Computed values

Calculations on the reaction [C4H3N]H* + HfCl4 → [C4H3N]HfCl3* + HCl at a full inhibitor layer of pyrrole (bound by pyrrole → C4H4N* + ½ H2; 4.7 per nm²) on bare tungsten(110) (A = 1.48 nm² per cell) with r2SCAN+rVV10 (remark: not checked against measurements) yield a saddle-point energy relative to the isolated reactants of 0.36 eV, a ΔE‡ (from the adsorbed state) of 1.00 eV and a ΔE, separated reactants → separated products of 0.52 eV.